Computed values

Formula & Symmetry & Case & Method & Remark & Result \\
\hline
gaseous CrO2Br & - & name: bromodioxochromium & CCSD(T)//ωB97X-D3(BJ) & not checked against measurements; spin-contaminated & vertical ionization potential 10.98 eV; E(neutral) − E(anion) with both at the neutral equilibrium geometry 3.05 eV; adiabatic EA 3.53 eV \\
otherwise H-covered Si0.75Ge0.25(001)-2×1, strained to the lattice of Si (−1.0%) & - & reaction SiHCl3(g) → SiHCl2* + Cl* (dissociative adsorption) at the two atoms of one dimer (bare Ge and bare Ge), 2.36 nm² cell & r²SCAN+rVV10 & this method missed its lab check on barriers; one random arrangement of the alloy & E$_{a}$ (relative to the adsorbed state) 0.39 eV; E$_{TS}$ − E(separated reactants) -0.01 eV; E$_{a}$,rev 1.68 eV; overall reaction barrier, maximum energy rise from any state to a subsequent state 0.39 eV \\
am-Ga$_{2}$O$_{3}$ & - & O atom (bonded to 3 Ga; 2.71 Å from the defect) at an O vacancy holding one H (charge -1; as H on metal; the missing O was bonded to 3 Ga; nearest metals Ga at 1.7 Å, Ga at 1.8 Å, Ga at 2.5 Å, Ga at 3.0 Å and Ga at 3.7 Å) & LAK on r²SCAN geometries & such values missed their lab check; a learned potential made the glass; metals trap two of the electrons, and in HSE06 such forms are almost never as stable as charge +1 & ¹⁷O NMR quadrupolar coupling parameter C_Q 5.26 MHz \\
CaTiO$_{3}$ perovskite & - & film orientation: (001), biaxial strain: +1%, SG: P1 & r²SCAN+rVV10 & not checked against measurements & fractional contribution of oxygen to the valence band edge 0.95; normalised weight w_Ti at the conduction band edge 0.94 \\
GaAs & P6$_{3}$mc, no. 186 & I$_{2}$ stacking fault on (0001) & r2SCAN & - & fault energy per unit area -55.6 mJ/m²; unrelaxed fault energy -53.7 mJ/m² \\
gaseous Ir(MeCp)(chd) & - & chd: 1,3-cyclohexadiene & PBE0-D3(BJ) & - & molecular dipole 1.13 D; energy of the highest occupied molecular orbital -5.67 eV; calculated ΔE$_{HOMO}$-LUMO 5.47 eV; E$_{ZPE}$ 624.0 kJ mol⁻¹; entropy at 298 K and standard pressure 450 J/(mol K); harmonic frequency of the mode with the highest IR intensity 3030 cm⁻¹ \\
wurtzite AlN with Mg on 12.5% of the cation sites and Hf on 12.5% of the cation sites, with the dopants filling adjacent basal planes in turn & - & stress-free, Al36Mg6Hf6N48 cell & r²SCAN+rVV10 & - & effective number of nearest neighbors of Mg 3.9; average bond length of Mg 2.014 Å; effective number of nearest neighbors of Al 4.0; average bond length of Al 1.910 Å; effective number of nearest neighbors of Hf 3.9; average bond length of Hf 2.006 Å \\
gas-phase reaction RuO4 + Si(OH)(OSiH3)3 → RuO3(OSi(OSiH3)3)(OH) & - & second reactant: a molecular model of a lone silanol; surface modeled: silica & PBE0-D3(BJ)//ωB97X-D3(BJ) & not checked against measurements; a species has a lower, rearranged form & enthalpy of reaction at 298 K 93.4 kJ mol⁻¹ \\
low-density amorphous InGaZnO$_{4}$ (4.75 g/cm³) & - & O atom (bonded to 2 In and 1 Ga; 2.57 Å from the defect) at an O vacancy holding one H (charge -1; as H on metal; the missing O was bonded to 2 In and 1 Ga; nearest metals Ga at 1.7 Å, In at 2.6 Å, Ga at 3.2 Å, Zn at 3.3 Å and In at 3.5 Å) & HSE06 on r²SCAN geometries & such values missed their lab check; a learned potential made the glass; it may ionize in a larger cell; metals trap two of the electrons, and in HSE06 such forms are almost never as stable as charge +1 & ¹⁷O NMR quadrupolar coupling parameter C_Q 5.41 MHz \\
one extra H2O molecule (intact or dissociated into two OH groups) in amorphous In-Ga-Zn-O (In:Ga:Zn = 3:2:1) & - & charge 0, as two hydroxyls, with O bonded to Ga at 1.98 Å, In at 2.23 Å, In at 2.44 Å, and O bonded to Ga at 1.97 Å, In at 2.18 Å & r2SCAN & a learned potential made the glass & maximum harmonic wavenumber ν̃_max of the defect atoms, host held fixed 3414 cm⁻¹; average Bader effective charge of the O in question -1.29 e \\
interstitial H in a non-crystalline In-Ga-Zn mixed oxide (In:Ga:Zn = 2:1:1 by moles of metal) & - & site average, O bonded to 2×In + 2×Zn & r2SCAN & a learned potential made the glass; not checked against measurements & energy offset from the mean O site, q = +1 0.02 eV \\
Mo(110) (clean surface) & - & reaction Mo(PhEt)2 → Mo(PhEt)* + PhEt* (Mo(PhEt)2 = bis(ethylbenzene)molybdenum) at a full inhibitor layer of aniline (bound by aniline → C6H6N* + ½ H2; 2.6 per nm²), 1.54 nm² surface unit cell & r²SCAN+rVV10 & not checked against measurements; from a constrained structure, not a true saddle; its electronic state is in doubt; the inhibitors move aside, over an unknown barrier & activation energy E$_{a}$ referenced to the adsorbed state 6.56 eV \\
hydroxylated α-Al$_{2}$O$_{3}$(0001) slab bearing 15.3 bridging OH per square nanometer of surface & - & band of the symmetric Al-O stretch of O bonded to two Al and Hf (mixed with the Hf-O stretch of O bonded to two Al and Hf; skeletal bend at Al bonded to six O; one mode per cell) at the reacting site after the step O-H* + Hf(OMe)4 → O-Hf(OMe)3* + MeOH, 1.4 nm² supercell & rev-vdW-DF2 & the product may have lower forms & ⟨d⟩ of the stretching bonds 1.808 Å \\
gas-phase reaction Si2H6 → SiH4 + SiH2 & - & - & r²SCAN+rVV10//ωB97M-V & the same calculation in ωB97M-V missed its lab check on main-group barriers; the saddle lies below the separated products & activation enthalpy at 298 K (one step) 169.2 kJ mol⁻¹ \\
a-InGaZnO (In:Ga:Zn = 1:3:6) & - & 10 O atoms (those within 4 Å of the defect) at an O vacancy holding one H (charge +1; as H on metal; the missing O was bonded to 2 Ga and 2 Zn; nearest metals Ga at 1.8 Å, Ga at 2.3 Å, Zn at 2.3 Å, Zn at 2.5 Å and Zn at 3.2 Å) & r2SCAN & not checked against measurements; a learned potential made the glass; without the cell's charged background, about 0.2 eV higher per unit of positive charge & mean O 1s ΔBE (initial state, same atoms, defective minus defect-free) 0.03 eV \\
gas-phase oxidative addition Ru(cymene) + NH3 → RuH(cymene)(NH2) & - & cymene: p-cymene & ωB97X-D3(BJ) & - & interatomic distance of the former N–H bond in the product 2.37 Å; N–H Mayer bond order in the product (broken bond) 0.06; product Ru-N bond length (bond formed by the reaction) 1.90 Å; Ru-N Mayer BO (bond formed, product) 1.04; product Ru-H bond length (bond formed by the reaction) 1.62 Å; Ru-H Mayer BO (bond formed, product) 0.89 \\